DFT results

When tetragonal BaAu4Zn2 intermetallic (I4/mmm) is calculated with r2SCAN, the quadrupole coupling size (Au) is 207 MHz and the highest NQR line (Au) is 106 MHz.